DFT results

| formula | symmetry | functional | band gap calculated with the GLLB-SC functional [eV] | measured |
|---|---|---|---|---|
| O3 Rh2 | #60 | GLLB-SC | 1.35 | O3 Rh2 (I, R-3c): band gap = 1.4 eV |
| Ge1 Hg2 Se4 | #82 | GLLB-SC | 1.07 | band gap = 1.17 eV (low-temperature tetragonal) |